compound	case	theory	remark	Li–O nearest-neighbour bond length for charge 0 [Å]
yttrium aluminum garnet (Y3Al5O12)	Li_i	DFT (r2SCAN)	this charge state isn't settled	1.80